First-principles data

According to PET-OMat-S (machine-learned potential), Rh6Pt (C2/m) (-0.8% uniaxial strain along [010]) has an energy relative to the unstrained cell of 0.774 meV/atom and a uniaxial stress, positive in tension of -2.187 GPa.

At the DFT-r2SCAN level, SnGe2C3Si2 (P1) (-2.4% (001) biaxial strain) shows an energy relative to the unstrained cell of 14.81 meV/atom and a mean in-plane stress, positive in tension of -7.056 GPa.

According to rev-vdW-DF2, Sc2SeTe2 (R3m) (-1.2% biaxial strain in the (0001) plane) has an energy relative to the unstrained cell of 2.501 meV/atom and a mean in-plane stress, positive in tension of -1.183 GPa.

At the HSE03 level, NbP2 (C2/m) (under biaxial strain of +3% in the (001) plane, other dimensions fixed) shows an energy relative to the unstrained cell of 34.94 meV/atom and a mean in-plane stress, positive in tension of 10.52 GPa.

At the PET-MAD-S 1.6 (machine-learned potential) level, Hf4BC3 (Pm-3m) (+2.4% uniaxial strain along [111], other dimensions held) shows an energy relative to the unstrained cell of 8.571 meV/atom and a uniaxial stress, positive in tension of 8.955 GPa.

According to WC, rock-salt SnSe (+1.5% (111) biaxial strain) has an energy relative to the unstrained cell of 2.574 meV/atom and a mean in-plane stress, positive in tension of 1.130 GPa.

At the MACE-MPA-0 (machine-learned potential) level, FeCo3Al2 (P4/mmm) (uniaxial strain ∥ [001]: -0.5%) shows an energy relative to the unstrained cell of 0.177 meV/atom and a uniaxial stress, positive in tension of -0.978 GPa.

According to DFT-PBEsol, RuFeP2 (P21/m) (under biaxial strain of +1% in the (001) plane, other dimensions fixed) (remark: doubtful) has an energy relative to the unstrained cell of 3.719 meV/atom.

According to PET-OMat-S (machine-learned potential), Sc4TiCd5 (P4/mmm) (-0.5% biaxial strain in the (110) plane) has an energy relative to the unstrained cell of 0.517 meV/atom and a mean in-plane stress, positive in tension of -0.768 GPa.

At the PET-MAD-S 1.6 (machine-learned potential) level, Zn2SiO4 (I-42d) (under uniaxial strain of -3% in the [001] direction, other dimensions fixed) shows an energy relative to the unstrained cell of 6.333 meV/atom and a uniaxial stress, positive in tension of -6.010 GPa.

According to PET-OMAD-S (machine-learned potential), La4Y3AlO12 (P-1) (-2.4% biaxial strain in the (100) plane) has an energy relative to the unstrained cell of 10.69 meV/atom and a mean in-plane stress, positive in tension of -5.246 GPa.

According to DFT-r2SCAN, Hg2GeTe4 (I-4) (-2% biaxial strain in the (100) plane) has an energy relative to the unstrained cell of 3.341 meV/atom and a mean in-plane stress, positive in tension of -0.786 GPa.

At the PET-OMAD-S (machine-learned potential) level, LaSn2BiO6 (R-3) (under uniaxial strain of +1.5% in the [11-20] direction, other dimensions fixed) shows an energy relative to the unstrained cell of 0.934 meV/atom and a uniaxial stress, positive in tension of 1.312 GPa.

At the DFT-r2SCAN level, YAu2GaAl (P4/nmm) (+1.6% (001) biaxial strain) (remark: doubtful) shows an energy relative to the unstrained cell of 3.477 meV/atom.

According to EAM (force field), Mo4W5 (C2/m) (-2% (001) biaxial strain) has an energy relative to the unstrained cell of 21.27 meV/atom and a mean in-plane stress, positive in tension of -10.89 GPa.

According to PET-OMAD-S (machine-learned potential), InGaS3 (P61) (-2% (0001) biaxial strain) has an energy relative to the unstrained cell of 3.574 meV/atom and a mean in-plane stress, positive in tension of -1.298 GPa.

According to DFT-r2SCAN, ordered Ba0.5Sr0.5Co2P4 (P4/mmm) (+1% (001) biaxial strain) (remark: doubtful) has an energy relative to the unstrained cell of 2.099 meV/atom.

At the MEAM (force field) level, Ti6NiAl (Pm-3) (under biaxial strain of +1% in the (001) plane, other dimensions fixed) shows an energy relative to the unstrained cell of 3.210 meV/atom and a mean in-plane stress, positive in tension of 3.089 GPa.

According to PET-MAD-S 1.6 (machine-learned potential), WMo5N3 (P3m1) (under biaxial strain of +3% in the (0001) plane, other dimensions fixed) has an energy relative to the unstrained cell of 37.15 meV/atom and a mean in-plane stress, positive in tension of 16.03 GPa.

According to EAM (force field), ZrTa4Mo (Amm2) (-3% (010) biaxial strain) has an energy relative to the unstrained cell of 21.13 meV/atom and a mean in-plane stress, positive in tension of -5.854 GPa.

At the DFT-HSE06 level, wurtzite InSb (P63mc) (under +1.12% shear between [11-20] and [0001]) (remark: doubtful: the k-mesh, or the interpolation on it, may be too coarse) shows an energy relative to the unstrained cell of 0.329 meV/atom and a shear stress of 0.265 GPa.

According to DFT-PBEsol, PbTi3O7 (P21/m) (-1% uniaxial strain along [100]) has an energy relative to the unstrained cell of 0.714 meV/atom and a uniaxial stress, positive in tension of -1.800 GPa.

According to PET-OMat-S (machine-learned potential), ordered In0.375Ga0.5Al0.125As (Pm) (-1% (010) biaxial strain) has an energy relative to the unstrained cell of 1.808 meV/atom and a mean in-plane stress, positive in tension of -1.137 GPa.

At the MACE-MPA-0 (machine-learned potential) level, NbAs (I41md) (under +2.25% shear between [100] and [001]) shows an energy relative to the unstrained cell of 2.575 meV/atom and a shear stress of 2.098 GPa.